Within PBEsol+D3, Sn2CdMgO6 in #146 (remark: doubtful: it includes the strain energy of another functional's geometry) is found to have a CdSnO3–MgSnO3 mixing energy (R-3 endmembers as reference) of 4.000 meV atom⁻¹.